Simulation summary

Formula & Symmetry & Functional & Surface energy σ [J/m2] \\
\hline
B2 AlIr (210) surface & Pm-3m & r2SCAN & 2.38 \\